We ran DFT (LDA) on a neutral vacant In site (next to 1 As and 3 Sb) in In4NAs2Sb (R3m, no. 160) (pure-element reservoirs, 32-atom supercell) (remark: doubtful: it includes the strain energy of another functional's geometry) and found that its defect formation enthalpy ΔH_f is 1.55 eV.
We ran DFT-PBEsol on a neutral vacant Ag site in Ag2SrS2 (I41/amd, no. 141) (pure-element reservoirs, 30-atom supercell) and found that its defect formation enthalpy ΔH_f is 0.99 eV.